First-principles data

Crystal	Symmetry	Method	Result
ZrCoCd	Cmcm	r2SCAN meta-GGA	bulk modulus 97 GPa
Ga6Rh5	Immm	r2SCAN meta-GGA	calculated bandgap energy 0.00 eV
LiSr2ReN4	P21/m	r2SCAN+rVV10	ρ 6.00 g/cm^3; energy above the convex hull of competing phases -163 meV per atom; crystal binding energy relative to isolated atoms 5.15 eV atom⁻¹
Sn4SbTe3	I4/mmm	r2SCAN+rVV10	net magnetic moment μ 0.00 μ_B/atom
SnBaF4	P4/nmm	r2SCAN+rVV10	bulk modulus 36 GPa
Ti3P-type Ta3Si	-	r2SCAN+rVV10	bulk modulus 225 GPa
Mn3O4	I41/amd	r2SCAN+U	free energy of adsorption ΔG_ads of OH 1.30 eV; O₂ evolution overvoltage 0.68 V; reaction free energy of the OH* → O* step 1.91 eV; absolute deviation of ΔG_O − ΔG_OH from 1.6 eV 0.31 eV
BiGe3Te6	P-1	r2SCAN+rVV10	formation energy from the elements -0.06 eV atom⁻¹
PdSi15C16	Cm	HSE06 hybrid DFT	calculated bandgap energy 1.06 eV
ZnMg3Te4	I-42m	a fit to the RPA's screening (on r2SCAN's bands)	screening wavenumber 1.11 Å⁻¹
Ag2MgSiSe4	I-42m	DD-RSH-CAM with spin-orbit coupling	calculated bandgap energy 2.32 eV
GaCu16B15Se32	I-4	r2SCANh	formation energy from the elements -0.25 eV atom⁻¹